DFT results

According to LDA, monoclinic CsK3Ag2Sb2 in Pm (remark: doubtful: it includes the strain energy of another functional's geometry) has a mixing energy relative to K2AgSb and Cs2AgSb in the Cmcm structure of 12.62 meV atom⁻¹. At the LDA level, monoclinic Cs3KAg2Sb2 in Pm (remark: doubtful: it includes the strain energy of another functional's geometry) shows a mixing energy relative to K2AgSb and Cs2AgSb in the Cmcm structure of 9.370 meV atom⁻¹.